{"formula": "CH3C(CH2)CH3 ligand detachment from Rh(CH3C(CH2)CH3)Cl2* to give RhCl2* and CH3C(CH2)CH3* on the Al/Rh termination of RhAl(110)", "xc": "rev-vdW-DF2", "remark": "this method puts whole depositions too far uphill", "ΔE_rxn (species adsorbed separately) [eV]": -0.22}
{"formula": "low-density amorphous InGaZnO4 (4.75 g/cm³)", "case": "24 In atoms, defect-free, melt-quenched sample 5", "xc": "r²SCAN", "remark": "not checked against measurements; a learned potential made the glass", "atom-to-atom spread (1σ) of the initial-state In 1s shift [eV]": 0.29, "minimum minus mean In 1s binding energy in the initial-state approximation [eV]": -0.56, "largest upward shift of the In 1s core-level binding energy from its site-averaged value (initial-state model) [eV]": 0.57}
{"formula": "B-doped wurtzite Al0.75Sc0.25N with B on 12.5% of cation sites", "case": "cell and ions relaxed to zero stress, single Al30Sc12B6N48 SQS cell", "xc": "r²SCAN", "remark": "the same calculation in r2SCAN+rVV10 missed its lab check", "kt2 (electromechanical coupling) [%]": 19.8}
{"formula": "gas-phase dissociation IrCp(py) → Ir(py) + Cp", "case": "py: pyridine", "xc": "B2GP-PLYP-D3(BJ)//ωB97X-D3(BJ)", "remark": "not checked against measurements; spin-contaminated", "0 K bond dissociation energy [eV]": 5.43}
{"formula": "B- and P-doped silica glass with B:P:Si = 3:2:14 (simulated as Si28B6P4O75)", "case": "one Kr atom, at one cell's bottleneck, in a ring of 7 Si, 1 B and 8 O atoms, centred 1.66 Å from the nearest atom of the undisturbed glass, closest contact Kr to B 2.58 Å, at the transition state", "xc": "r2SCAN+rVV10", "remark": "the glass is a bond-switching model", "krypton partial charge from Bader analysis [e]": 0.03, "maximum displacement magnitude among the glass matrix atoms [Å]": 1.19, "glass deformation energy E_def [eV]": 1.51}
{"formula": "gas-phase reaction SiH3(NC4H8) → SiH3 + NC4H8", "case": "NC4H8: pyrrolidino", "xc": "a collision-limit estimate on PBE0-D3(BJ)", "remark": "not checked against measurements", "upper bound on log10(k∞/s⁻¹) at 200 °C": -19.7, "upper bound on log10(k∞/s⁻¹) at 300 °C": -13.0, "upper bound on log10(k∞/s⁻¹) at 400 °C": -8.3}
{"formula": "S substituting for Mo at the coincidence interface of tetragonal MoSi2(110) with bcc Ta(110)", "case": "one solute per 1.06 nm² of interface, lattice-matched at 3:7 surface cells with a 24.7° twist, mismatch strain of 1.4% and -3.1% taken up by Ta", "xc": "r²SCAN", "remark": "not checked against measurements; an idealized interface, with no sites tried inside the Ta; the conductor would break within itself first", "energy to move a solute from a substitutional site in bulk MoSi2 to the MoSi2 fracture surface (negative if bound) [eV]": -6.57}
{"formula": "gaseous InMe2(acac)", "case": "name: (acetylacetonato)dimethylindium", "xc": "ωB97M-V without VV10//ωB97X-D3(BJ)", "μ [D]": 1.76}
{"formula": "amorphous Al2O3 with 7.2 OH per nm²", "case": "surface O atom (bonded to 3 Al; accepting an H bond from O; 2.9 Å below the adsorbate-free surface's top heavy atom) beside intact adsorbed Al(NMe2)3, coverage 0.90 per nm²", "xc": "r2SCAN ΔSCF on r2SCAN+rVV10 geometries", "remark": "its lab check passed, but had no case like this; one small patch, and a learned potential made the glass; the surface is metastable, as it has a lower form; at best metastable, as a reacted form is lower; a bond of the surface opens", "O 1s BE (vs. E_vac of the adsorbate-free surface, one-point calibration to experiment) [eV]": 536.18, "oxygen 1s core-electron binding energy shift (ΔCEBE) from the same level in the substrate [eV]": 0.14, "O 1s initial-state shift vs. the substrate line [eV]": 0.13, "final-state (screening) contribution to the O 1s binding energy shift from the substrate line [eV]": 0.01}
{"formula": "ZrCl4 adsorbed on amorphous SiO2 with 4.1 Si-CH3 per nm²", "case": "coverage 0.69 per nm², intact", "xc": "HSE06-D3//r2SCAN+rVV10", "remark": "not checked against measurements; one small patch, and a learned potential made the glass; at best metastable, as a reacted form is lower in r2SCAN+rVV10", "electronic adsorption energy ΔE_ads, exothermic negative [eV]": -1.07}
{"formula": "CH3C(O)CHCCHC(a) → CH2C(O)CHCCHC(a) + H(a) on the Ir(111) facet", "xc": "RPBE//rev-vdW-DF2", "remark": "not checked against measurements", "ΔE_rxn (species adsorbed separately) [eV]": 0.20}
{"formula": "pristine Ge(100) with tilted dimers in a p(2×2) arrangement", "case": "reaction GeH4 → GeH3* + H*, 1.28 nm² supercell", "xc": "r2SCAN+rVV10", "Ge-Ge separation at the saddle point (bond formed in the reaction) [Å]": 2.94, "d_TS(H–Ge) of the bond formed in the reaction [Å]": 1.77, "Ge–H separation at the saddle point for the bond that breaks [Å]": 1.81, "lower bound on the saddle-point imaginary frequency [cm⁻¹]": 329, "zero-point energy of the transition state less that of the separated reactants [eV]": -0.05}
{"formula": "In-Ga-Zn oxide (amorphous, 1:3:2 metal atomic ratio)", "case": "O atom (bonded to 3 Ga; 3.72 Å from the defect) at an O vacancy holding two H (charge +2; as one H on metal and a hydroxyl; the missing O was bonded to 2 Ga and 1 Zn; nearest metals Ga at 1.7 Å, Zn at 1.9 Å, Ga at 2.5 Å, Ga at 3.1 Å and In at 3.5 Å)", "xc": "HSE06 on r2SCAN geometries", "remark": "such values missed their lab check; a learned potential made the glass", "C_Q(¹⁷O) [MHz]": 6.70}
{"formula": "amorphous ternary oxide containing indium and zinc in a mole ratio of 5 to 1", "case": "O atom (neighbours In at 2.08 Å (which has 5 O), In at 2.12 Å (5 O), In at 2.24 Å (6 O), In at 2.27 Å (6 O); 3.43 Å from the defect) at an O vacancy (charge +2; the missing O was bonded to 4 In; nearest metals In at 2.3 Å, In at 2.5 Å, In at 2.6 Å, In at 2.7 Å and Zn at 3.2 Å)", "xc": "HSE06 on r2SCAN geometries", "remark": "such values missed their lab check; a learned potential made the glass", "C_Q(¹⁷O) [MHz]": 3.87, "η_Q": 0.83}
{"formula": "Ir3 cluster adsorbed on graphene", "case": "adsorption only, no surface reaction", "xc": "r2SCAN+rVV10", "remark": "this method missed its lab check", "energy of the heaped or upright form less the flat-lying form [eV]": -0.56}
{"formula": "Al interstitial in a-TeO2", "case": "net charge +3, Fermi energy at midgap, cell average over ground-state sites", "xc": "r2SCAN+rVV10 on r2SCAN geometries", "remark": "not checked against measurements; a learned potential made the glass", "E_sol vs. bulk Al [eV]": -5.44, "solution energy referenced to the isolated Al atom [eV]": -9.18}
{"formula": "the gas-phase dissociative electron attachment e⁻ + SiH2ClBr → SiHClBr⁻ + H", "xc": "ωB97M-V//ωB97X-D3(BJ)", "remark": "not checked against measurements", "thermochemical reaction threshold ΔE(0 K) [eV]": 1.32}
{"formula": "4H-SiC", "sg": "P63mc", "case": "P on Si's site next to a vacancy of C, 4H polytype, charge +2, spin 1/2, on the quasi-cubic site of C and the quasi-cubic site of Si, about C3v symmetry, nucleus: Si with 4 C at 1.87 to 1.93 Å, 3.05 Å from the atom with the most spin, mean of 3 alike", "xc": "PBEsol on HSE06 geometries", "remark": "the isotropic part lacks core polarization", "isotropic ²⁹Si hyperfine parameter A_iso [MHz]": -22.9, "²⁹Si anisotropic hyperfine parameter b (with A∥ = a + 2b) [MHz]": -3.67}
{"formula": "CoSi", "sg": "P213", "case": "Zr substitutional on Co", "xc": "RPBE + defect scattering theory", "remark": "not checked against measurements; only the initial slope, as a whole at.% may add far less; may not be converged with the cell's size; it's magnetic in only some functionals", "dilute-limit defect resistivity per at.% [μΩ cm per at.%]": 2760}
{"formula": "gas-phase reaction GaH2Br → GaH2 + Br", "xc": "ωB97M-V//PBE0-D3(BJ)", "remark": "not checked against measurements", "bond dissociation enthalpy, ΔH_298 [kJ/mol]": 377.5, "ΔG_rxn at 298 K and 1 bar [kJ/mol]": 341, "ΔG_rxn at 500 K and 1 bar [kJ/mol]": 315, "ΔG_rxn at 700 K and 1 bar [kJ/mol]": 290}
{"formula": "otherwise clean Si(001)-2×1, with its top layer of Ge", "case": "reaction AsH* → As* + H* (decomposition of an adsorbed fragment; the group's H moves to a surface Ge atom that is two bonds from its site) bridging the two atoms of one dimer (Ge and Ge), 2.36 nm² supercell", "xc": "r2SCAN+rVV10", "remark": "its k-points omit Γ, so the gap may be too wide", "highest occupied level of the slab relative to the vacuum level before the reaction [eV]": -5.09, "lowest unoccupied energy level of the starting slab with respect to vacuum [eV]": -4.44}
{"formula": "[PbCl3(H2O)]⁻(aq)", "case": "seesaw geometry, singlet state", "xc": "ωB97M-V/SMD//B3LYP-D4 with 12 explicit outer waters", "summed IAO partial charge of the outer waters [e]": -0.18}
{"formula": "the reaction CH3CHNCH3* → CH3CNCH3* + H* on Sc/Si-terminated ScSi(010) (axes c < a < b)", "xc": "optB88-vdW//rev-vdW-DF2", "remark": "the same calculation in rev-vdW-DF2 missed its lab check; the program warned about an electronic state", "transition-state energy relative to the adsorbed reactant [eV]": 0.64, "saddle-point energy with respect to the gaseous reactant [eV]": -1.02}
{"formula": "formation of the S(O)H⁺/H⁻ ion pair in electron collisions with free S(O)H2 molecules", "xc": "r2SCAN-D4//ωB97X-D3(BJ)", "remark": "not checked against measurements", "thermochemical reaction threshold ΔE(0 K) [eV]": 11.87}